First-principles data

When CaNiSi$_{2}$ (R$\bar{3}$m) is calculated with DFT-HSE06, the lowest optical phonon at the zone centre (negative if imaginary) is 131.2 cm⁻¹.

We ran DFT-HSE06 on BaSrLaRuO$_{6}$ (R3) (uniaxial [11$\bar{2}$0] strain of +1.5%) (remark: not the ground state; without LO-TO splitting) and found that its highest zone-center phonon is 745 cm⁻¹.

When gadolinium oxide (R$\bar{3}$c) is calculated with TASK, the largest spin moment on one atom is 6.745 μB.

We ran DFT-r2SCAN on MgSc$_{2}$SnO$_{6}$ (R3) (under 12 GPa) and found that its lowest optical phonon at the zone centre (negative if imaginary) is 207.3 cm⁻¹, its mean electronic relative permittivity is 3.962, its long-wavelength refractive index (mean over directions) is 1.991 and its birefringence (extraordinary less ordinary index) is -0.063.

When AgCu2 (P63/mmc) is calculated with MACE-MPA-0 (machine-learned potential), the lowest optical phonon at the zone centre (negative if imaginary) is 43.67 cm⁻¹.

When BaZnBiF (P4/nmm) is calculated with SCAN+rVV10, the volume is 24.3 Å³ per atom.

When Ba$_{6}$SrCa$_{2}$Zn$_{3}$ (Cmm2) (ε$_{biax}$ = +3% in the (001) plane) is calculated with DFT-PBEsol (remark: without LO-TO splitting), the highest zone-center phonon is 143 cm⁻¹.

We ran DFT-r2SCAN on InGa$_{3}$AlN$_{5}$ (R3m) and found that its electron effective mass is 0.17 electron masses.

We ran CHGNet 0.3.0 (machine-learned potential) on K$_{3}$WO$_{3}$F$_{3}$ (R3) and found that its volume is 18.2 Å³ per atom.

When Nb$_{4}$Rh$_{4}$Sn$_{3}$Sb (P$\bar{4}$3m) (ε$_{biax}$ = +0.5% in the (111) plane) is calculated with TM, the density of states within about 0.4 eV of the Fermi level is 0.884 states/eV per atom.

When Cs$_{2}$KRuH$_{6}$ (Fm$\bar{3}$m) is calculated with DFT-HSE06 (remark: doubtful: the run may have ended in a false, metastable or unconverged electronic or spin state), the lowest optical phonon at the zone centre (negative if imaginary) is -2437 cm⁻¹.

We ran DFT-HSE06 on Ta$_{2}$V (I4/mmm) and found that its density of states within about 0.2 eV of the Fermi level is 1.135 states/eV per atom and its mean Fermi velocity is 5.257 10⁵ m/s.

When Cd$_{3}$S$_{2}$Se (Immm) (under 0.5 GPa) is calculated with CHGNet 0.3.0 (machine-learned potential), the lowest optical phonon at the zone centre (negative if imaginary) is -73.30 cm⁻¹.

When Cs$_{6}$AgAuO$_{2}$ (P$\bar{6}$m2) is calculated with DFT-HSE06, the volume is 42.1 Å³ per atom.

We ran MS1 on K$_{3}$MgCuBiO$_{6}$ (C2) and found that its magnetic moment is 0.08 μB per atom.

When Li2Ga2Se3Te (C2) (+2% biaxial strain in the (010) plane, other dimensions held) is calculated with DFT-r2SCAN (remark: without LO-TO splitting), the highest zone-center phonon is 313 cm⁻¹.

When FeZn$_{5}$ (R32) is calculated with SevenNet-l3i5 (machine-learned potential) (remark: not the ground state), the bulk modulus is 98 GPa.

When HgZn$_{3}$Se$_{4}$ (R3m) is calculated with DFT-r2SCAN, the formation energy is -0.67 eV per atom.

When Sn$_{2}$PtS$_{4}$Se$_{2}$ (C2/m) (ε$_{biax}$ = -0.5% in the (100) plane) is calculated with rVV10, the volume is 23.3 Å³ per atom.

We ran DFT-HSE06 on Ga$_{2}$C (P6$_{3}$/mmc) (remark: without LO-TO splitting) and found that its highest zone-center phonon is 568 cm⁻¹.

We ran r2SCAN+D3(BJ) on H5NBr2 (Imm2) (at 6 GPa) and found that its lowest optical phonon at the zone centre (negative if imaginary) is 101.8 cm⁻¹.

We ran DFT-r2SCAN on ScGe$_{2}$TaO$_{6}$ (Amm2) and found that its density is 5.770 g/cm³, its mean distance to the nearest neighbour is 1.917 Å, its lattice constant a is 7.919 Å, its lattice constant b is 5.844 Å, its lattice constant c is 5.810 Å and its mean distance from the Ge site to its 3 nearest neighbours is 2.013 Å.

When ScBi$_{2}$O$_{4}$Br (P4/mmm) is calculated with rMS-RPBEl, the volume is 17.0 Å³ per atom.

We ran DFT-r2SCAN on Ca$_{2}$PdAu (Fm$\bar{3}$m) (ε$_{biax}$ = +0.5% in the (110) plane) and found that its density is 7.029 g/cm³, its mean distance to the nearest neighbour is 3.077 Å, its shortest distance from Ca to its first shell of neighbours is 3.076 Å, its longest distance from Ca to its first shell of neighbours is 3.098 Å and its strain normal to the (110) plane is -0.454 %.